DFT results

Task: estimate the rev-vdW-DF2 result for Sc6Si2Te3Se (P-1).
Answer: density of states within about 0.4 eV of the Fermi level 0.389 states/eV per atom

Q: What does PBEsol give for intermetallic RhPt4 (I4/m, No. 87) (remark: doubtful: the average over energy may be far from the value at the Fermi level itself, and can even change the other way)?
A: The density of states within about 0.4 eV of the Fermi level is 1.564 states/eV per atom.

Task: estimate the HSE06 result for Ni2AgSn4 (C2/m).
Answer: density of states within about 0.4 eV of the Fermi level 0.289 states/eV per atom

Q: What does r²SCAN give for B2CV5 (I4/mcm, No. 140)?
A: The density of states within about 0.4 eV of the Fermi level is 0.449 states/eV per atom.

Q: What does LDA give for intermetallic ZrCuSn (P6_3mc, No. 186)?
A: The density of states within about 0.4 eV of the Fermi level is 0.432 states/eV per atom.

Task: estimate the r2SCAN+SOC result for intermetallic Ru5Ir (P-62m, No. 189).
Answer: density of states within about 0.4 eV of the Fermi level 0.798 states/eV per atom

Task: estimate the r²SCAN result for the platinum palladium germanide Pt2PdGe (Fmmm, No. 69).
Answer: density of states within about 0.4 eV of the Fermi level 0.325 states/eV per atom

Task: estimate the PBEsol result for Pd incorporated on the Co sublattice in intermetallic CoSn2 (I4/mcm, No. 140) (1 in 8).
Answer: density of states within about 0.4 eV of the Fermi level 0.516 states/eV per atom

Task: estimate the HSE06 result for AgCaNRhSr (Pmmm, No. 47).
Answer: density of states within about 0.4 eV of the Fermi level 0.334 states/eV per atom, shear modulus (Hill average) 37.43 GPa, Young's modulus (Hill average) 95.56 GPa, energy of mixing from Ca2RhAgN and Sr2RhAgN in the P4/mmm structure 15.47 meV/atom, Poisson's ratio (Hill average) 0.277 and longitudinal speed of sound in a polycrystal 4.654 km/s

Q: What does HSE06 give for In incorporated on the Sn sublattice in intermetallic Ta5VSn2 (P-4m2, No. 115) (1 in 8)?
A: The density of states within about 0.4 eV of the Fermi level is 0.852 states/eV per atom.

Task: estimate the HISS result for Au incorporated on the Co sublattice in tantalum cobalt nickel silicide TaCoNiSi3 (R3m, No. 160) (1 in 4) (remark: doubtful: the average over energy may be far from the value at the Fermi level itself, and can even change the other way).
Answer: density of states within about 0.4 eV of the Fermi level 0.170 states/eV per atom

Task: estimate the r²SCAN result for Pt incorporated on the Au sublattice (site 3 of 4) in intermetallic PdAu9Ag2 (P4/mmm, No. 123) (1 in 36).
Answer: density of states within about 0.4 eV of the Fermi level 0.279 states/eV per atom

Q: What does HSEsol give for Al incorporated on the Zn sublattice in intermetallic Mg5AgZn2 (Fmmm, No. 69) (1 in 8)?
A: The density of states within about 0.4 eV of the Fermi level is 0.290 states/eV per atom.

Q: What does HSEsol give for intermetallic Ni6Mn5Fe (C2/m, No. 12)?
A: The density of states within about 0.4 eV of the Fermi level is 0.318 states/eV per atom, the spin polarisation near the Fermi level is -32.62 % and the largest spin moment on one atom is 3.755 μB.

Task: estimate the PBEsol result for intermetallic LaPt4CuGa2 (C2/m, No. 12).
Answer: density of states within about 0.4 eV of the Fermi level 0.424 states/eV per atom

Task: estimate the r²SCAN result for a neutral Mo-on-Te antisite (site 1 of 4) in TiMo3Te8 (Cm) (24-atom cell).
Answer: density of states within about 0.4 eV of the Fermi level 0.294 states/eV per atom